Calculated properties

Task: estimate the PBEsol on r²SCAN+rVV10 geometries result for a free-standing (001) slab of polar orthorhombic (Pca21) HfO2 with 8 cation layers (c-axis polarization, 26 Å² cell, 2 H2O added to each surface, 1 H⁺ relocated from the positively poled to the negatively poled surface) (remark: not checked against measurements; sensitive to the arrangement of H).
Answer: vacuum level at the polarization's positive face minus that at its negative face 0.82 eV

Q: What does r²SCAN+rVV10 give for a free-standing (011) slab of polar orthorhombic (Pca21) Hf0.5Zr0.5O2 with 8 cation layers (c-axis polarization, Hf and Zr occupying alternate planes, 1×2 lateral cell, adsorbed OH⁻ on the positive face and H⁺ on the negative face, each at a coverage of 3 per 75 Å²) (remark: not checked against measurements; it may have no barrier to the lower form; sensitive to the arrangement of H; only metastable)?
A: The vacuum level at the polarization's positive face minus that at its negative face is 0.07 eV.

Q: What does PBEsol on r²SCAN+rVV10 geometries give for a free-standing (101) slab of polar orthorhombic (Pca21) ZrO2 with 8 cation layers (slab at +3% equibiaxial strain, polar axis along [001], coverage of 1 OH⁻ (positive face) and 1 H⁺ (negative face) per 39 Å²) (remark: not checked against measurements; sensitive to the arrangement of H)?
A: The vacuum level at the polarization's positive face minus that at its negative face is 1.38 eV.